La-Au-In compound LaAuIn, (001) slab, about 12 Å thick (on the ordered crystal's own axes), with Sr for the outermost La; r2SCAN; mean density of states in a window of roughly ±0.2 eV centred on EF: 0.681 states/eV per atom
V-Mo compound VMo2 in Cmcm, No. 63; r²SCAN+SOC; mean density of states in a window of roughly ±0.2 eV centred on EF: 0.510 states/eV per atom
MgCoGa2 in P21/c, (010) surface, 3.6 Å film; LDA (remark: doubtful: the average over energy may be far from the value at the Fermi level itself, and can even change the other way); mean density of states in a window of roughly ±0.2 eV centred on EF: 0.538 states/eV per atom
Ti-Pt compound TiPt, (110) slab, about 8 Å thick, with Au for the outermost Pt; HSE06; mean density of states in a window of roughly ±0.2 eV centred on EF: 0.454 states/eV per atom
W-Cr compound WCr, (001) slab, about 13 Å thick ({110} on the underlying cubic axes), with Mn for the outermost Cr; PBEsol; mean density of states in a window of roughly ±0.2 eV centred on EF: 0.835 states/eV per atom; spin polarization near EF: -2.73 %
Dy-Ag-Pb compound DyAgPb in P63mc, No. 186; HSE06; mean density of states in a window of roughly ±0.2 eV centred on EF: 0.115 states/eV per atom; spin polarization near EF: 35.21 %; maximum atom-resolved spin moment: 5.056 μ_B
Y2CuO4 in Cmce, (110) surface, 4.9 Å film; HSE06; mean density of states in a window of roughly ±0.2 eV centred on EF: 0.192 states/eV per atom
gold indium antimonide (AuInSb) in F-43m, No. 216, (110) surface, 9.4 Å film; r2SCAN (remark: doubtful); mean density of states in a window of roughly ±0.2 eV centred on EF: 0.492 states/eV per atom
hcp barium metal; LDA; mean density of states in a window of roughly ±0.2 eV centred on EF: 1.436 states/eV per atom; mean Fermi velocity ⟨vF⟩: 2.993 10⁵ m/s
Au-Cu compound Au6Cu7 in R-3m, No. 166, (10-11) surface, 4.2 Å film; PBEsol (remark: doubtful); mean density of states in a window of roughly ±0.2 eV centred on EF: 0.324 states/eV per atom
Y-Pt-In compound Y2Pt2In in P4/mbm, No. 127, (100) surface, 15.4 Å film; HSE06 (remark: doubtful); mean density of states in a window of roughly ±0.2 eV centred on EF: 0.460 states/eV per atom
Rh-Al compound RhAl2 in P-62m, No. 189, (10-10) surface, 18.4 Å film; optB88-vdW; mean density of states in a window of roughly ±0.2 eV centred on EF: 0.371 states/eV per atom